[LDA] SbAs2P9 (P1): calculated band gap = 0.00 eV
[PET-OMat-S (machine-learned potential)] RbNa2Sc3Se6 (rubidium sodium scandium selenide) (Cm) (remark: without LO-TO splitting): highest zone-center phonon = 276 cm⁻¹